First-principles data

With r2SCAN, we obtain for GdFe4Al8 in I4/mmm a n(Al 3p) per atom summed over filled states of 2.3 and an E_F-referenced center of mass of the occupied Al 3p partial DOS of -3.78 eV. With r2SCAN, we obtain for La2NiAg3 in Pmm2 a n(Ag 4d) per atom summed over filled states of 9.8 and an E_F-referenced center of mass of the occupied Ag 4d partial DOS of -5.17 eV. With r2SCAN, we obtain for Ti5NbZn6 in Immm a n(Ti 3d) per atom summed over filled states of 3.2, an E_F-referenced center of mass of the occupied Ti 3d partial DOS of -1.45 eV, a n(Nb 4d) per atom summed over filled states of 5.0, an E_F-referenced center of mass of the occupied Nb 4d partial DOS of -1.73 eV, a n(Zn 3d) per atom summed over filled states of 9.9 and an E_F-referenced center of mass of the occupied Zn 3d partial DOS of -7.22 eV. Calculations on A15 trichromium silicide with r2SCAN yield a n(Cr 3d) per atom summed over filled states of 5.3, an E_F-referenced center of mass of the occupied Cr 3d partial DOS of -2.48 eV, a n(Si 3p) per atom summed over filled states of 3.0 and an E_F-referenced center of mass of the occupied Si 3p partial DOS of -4.46 eV. Calculations on Zr6Os7Al16 in Fm-3m with r2SCAN yield a n(Zr 4d) per atom summed over filled states of 3.0, an E_F-referenced center of mass of the occupied Zr 4d partial DOS of -2.15 eV, a n(Os 5d) per atom summed over filled states of 7.3, an E_F-referenced center of mass of the occupied Os 5d partial DOS of -2.72 eV, a n(Al 3p) per atom summed over filled states of 2.2 and an E_F-referenced center of mass of the occupied Al 3p partial DOS of -3.81 eV. With r2SCAN, we obtain for LaAu2Zn5 in Immm a n(La 5d) per atom summed over filled states of 2.6, an E_F-referenced center of mass of the occupied La 5d partial DOS of -2.28 eV, a n(La 4f) per atom summed over filled states of 0.2, an E_F-referenced center of mass of the occupied La 4f partial DOS of -1.75 eV, a n(Au 5d) per atom summed over filled states of 9.7 and an E_F-referenced center of mass of the occupied Au 5d partial DOS of -5.10 eV. With r2SCAN, we obtain for Lu3Mg2MnS8 in R-3m a n(Lu 5d) per atom summed over filled states of 1.9, a n(Lu 4f) per atom summed over filled states of 14, an E_F-referenced center of mass of the occupied Lu 4f partial DOS of -4.13 eV, a n(Mn 3d) per atom summed over filled states of 5.2, an E_F-referenced center of mass of the occupied Mn 3d partial DOS of -3.37 eV and a n(S 3p) per atom summed over filled states of 4.9. Calculations on Tb2TeS2 in Immm with r²SCAN+rVV10 yield a n(Tb 5d) per atom summed over filled states of 1.8, a n(Te 5s) per atom summed over filled states of 1.7, a Te 5s-band center vs. VBM (occupied states) of -9.77 eV, a n(Te 5p) per atom summed over filled states of 4.7, a Te 5p-band center vs. VBM (occupied states) of -1.17 eV and a n(S 3p) per atom summed over filled states of 4.7. With r2SCAN, we obtain for HfIrPdGa in F-43m a n(Hf 5d) per atom summed over filled states of 2.9, an E_F-referenced center of mass of the occupied Hf 5d partial DOS of -3.60 eV, a n(Ir 5d) per atom summed over filled states of 8.0, an E_F-referenced center of mass of the occupied Ir 5d partial DOS of -3.23 eV, a n(Pd 4d) per atom summed over filled states of 9.2 and an E_F-referenced center of mass of the occupied Pd 4d partial DOS of -4.01 eV. With r2SCAN, we obtain for Li3CeSe3 in R-3 a n(Ce 5d) per atom summed over filled states of 1.8, a n(Ce 4f) per atom summed over filled states of 1.2, a Ce 4f-band center vs. VBM (occupied states) of -0.22 eV, a n(Se 4p) per atom summed over filled states of 5.0 and a Se 4p-band center vs. VBM (occupied states) of -2.70 eV. Calculations on MgSn2 in Fddd with r2SCAN yield a n(Sn 5s) per atom summed over filled states of 1.7, an E_F-referenced center of mass of the occupied Sn 5s partial DOS of -6.93 eV, a n(Sn 5p) per atom summed over filled states of 2.8 and an E_F-referenced center of mass of the occupied Sn 5p partial DOS of -3.18 eV. Calculations on RbLi2(BH4)3 in P6_222 with r2SCAN yield a n(Rb 4p) per atom summed over filled states of 6.0, a Rb 4p-band center vs. VBM (occupied states) of -8.32 eV, a n(B 2p) per atom summed over filled states of 2.9, a B 2p-band center vs. VBM (occupied states) of -0.93 eV, a n(H 1s) per atom summed over filled states of 1.0 and a H 1s-band center vs. VBM (occupied states) of -2.15 eV.